Simulation summary

splitting of chemisorbed SiH₂I₂ into adsorbed SiHI₂ and a hydrogen adatom on Si-terminated MoSi₂(112) with the tetragonal structure by optB88-vdW//rev-vdW-DF2 (remark: the same calculation in rev-vdW-DF2 missed its lab check) → reaction barrier measured from the adsorbed reactant 0.26 eV, transition-state energy relative to the gas-phase reactant -0.45 eV
CHCCHCCHCO(ads) → CHCCHCCH(ads) + CO(ads) on Ru(0001) by rev-vdW-DF2 (remark: this method missed its lab check) → reaction barrier measured from the adsorbed reactant 0.97 eV
*CF₂O → *CFO + *F over Rh(211) by rev-vdW-DF2 (remark: this method missed its lab check) → reaction barrier measured from the adsorbed reactant 0.23 eV, transition-state energy relative to the gas-phase reactant -0.63 eV
the reaction CCHO* → CCO* + H* on Ir(211) by rev-vdW-DF2 (remark: this method missed its lab check) → reaction barrier measured from the adsorbed reactant 0.73 eV
chlorine transfer from adsorbed SiClN(C(CH₃)(NCH₃))(CH₃) to the Ni-terminated δ-Ni₂Si(100) surface (b < a < c cell) leaving adsorbed SiN(C(CH₃)(NCH₃))(CH₃) by r²SCAN+rVV10//rev-vdW-DF2 (remark: the same calculation in rev-vdW-DF2 missed its lab check; the surface itself rearranges) → reaction barrier measured from the adsorbed reactant 0.30 eV
the reaction Mo(CO)2* → Mo(CO)* + CO* on Mo(321) precovered with 10.8 N per nm², 1.11 nm² cell by rev-vdW-DF2 (remark: this method missed its lab check on clean surfaces' barriers; the surface itself rearranges; the layer rearranges into a higher form than its reference, and a lower one may exist; the layer has a lower arrangement that the search missed; the search may have missed a lower arrangement of the layer; only an estimate, as no saddle converged) → reaction barrier measured from the adsorbed reactant 0.66 eV
Si₃H₈* → SiH₃SiH₂SiH₂* + H* on the Sc/Si-terminated ScSi(010) surface (lattice constants c < a < b) by optB88-vdW//rev-vdW-DF2 (remark: the same calculation in rev-vdW-DF2 missed its lab check; it probably has a faster way to split) → reaction barrier measured from the adsorbed reactant 0.09 eV, transition-state energy relative to the gas-phase reactant -2.13 eV
elementary step MoO(NH₃)* → Mo(NH₃)* + O* on β-Mo₂N(001) (Mo/N termination) by r²SCAN+rVV10//rev-vdW-DF2 (remark: the same calculation in rev-vdW-DF2 missed its lab check) → reaction barrier measured from the adsorbed reactant 1.23 eV